DFT results

| formula | symmetry | case | method | result |
|---|---|---|---|---|
| CsZnInBr2Cl4 | C2 | - | r²SCAN | lowest zone-center optical phonon frequency (negative if imaginary) 35.25 1/cm; one-third of the trace of the high-frequency dielectric tensor 2.803; zero-frequency electronic refractive index (directional average) 1.674 |
| monoclinic Sn3S5Te | Cm | on the lattice of W3S5Te | rVV10 | lowest zone-center optical phonon frequency (negative if imaginary) -57.99 1/cm |